Calculated properties

HSE06+D3 gives Au2Al2Se3S (Pm) a calculated minimum direct band gap of 2.804 eV.
hybrid DFT (HSE06) gives tetragonal Zr4CdAg (P4/mmm) a calculated band gap of 0.00 eV.